Simulation summary

1. CoCuAl in P21/m, (100) surface, 11.5 Å film: HSE03 density of states within about 0.2 eV of the Fermi energy 0.316 states/eV per atom, spin polarization P close to the Fermi level -18.74 %, largest local spin magnetic moment μ_spin 1.945 Bohr magnetons
2. Ti2Ta2Zn in Fmmm, (010) surface, 8.7 Å film: PBEsol density of states within about 0.2 eV of the Fermi energy 1.411 states/eV per atom
3. CoPt5 in P4/mmm: PBEsol density of states within about 0.2 eV of the Fermi energy 1.381 states/eV per atom, spin polarization P close to the Fermi level -7.92 %, polycrystalline shear modulus in the Voigt-Reuss-Hill approximation 86.12 GPa, E_Hill 233.9 GPa, C11 467.9 GPa, C12 157.0 GPa
4. BaInTeO6(11-20) slab in P312, 10.9 Å thin film: PBEsol density of states within about 0.2 eV of the Fermi energy 1.161 states/eV per atom
5. L21 MgNi2Sb(110) slab, 10.8 Å thin film: PBEsol density of states within about 0.2 eV of the Fermi energy 0.535 states/eV per atom
6. PrIr2Ge2(100) slab in P4/nmm, 4.2 Å thin film: PBEsol (remark: doubtful) density of states within about 0.2 eV of the Fermi energy 1.696 states/eV per atom
7. MgYAuCu, (110)-oriented film, thickness ≈ 7 Å, Li substituted for the outermost Au: optB88-vdW (remark: doubtful) density of states within about 0.2 eV of the Fermi energy 0.717 states/eV per atom
8. Hf2CoSn(100) slab in P2_1/m, 16.3 Å thin film: optB88-vdW density of states within about 0.2 eV of the Fermi energy 0.783 states/eV per atom
9. NbPt2Pd6 in C2/m, (001) surface, 17.7 Å film: r²SCAN+D3(BJ) density of states within about 0.2 eV of the Fermi energy 0.812 states/eV per atom
10. Ag4Cu in Cmcm, (001) surface, 4.0 Å film: SOGGA (remark: doubtful: the k-mesh, or the interpolation on it, may be too coarse) density of states within about 0.2 eV of the Fermi energy 0.385 states/eV per atom
11. ZrPdSn(010) slab in Pnma, 9.0 Å thin film: vdW-DF3-opt2 density of states within about 0.2 eV of the Fermi energy 0.845 states/eV per atom
12. ScRuCoP2 in I-4m2: r²SCAN+rVV10 density of states within about 0.2 eV of the Fermi energy 0.402 states/eV per atom
13. CaRhAsF in P4/nmm: HISS density of states within about 0.2 eV of the Fermi energy 0.315 states/eV per atom
14. Ta4ZnGaC2 in P-6m2: r²SCAN+SOC density of states within about 0.2 eV of the Fermi energy 0.349 states/eV per atom
15. Au13Cu2(110) slab in P-1, 7.9 Å thin film: WC density of states within about 0.2 eV of the Fermi energy 0.269 states/eV per atom
16. AuCu4(110) slab in I4/m, 12.4 Å thin film: r2SCAN density of states within about 0.2 eV of the Fermi energy 0.332 states/eV per atom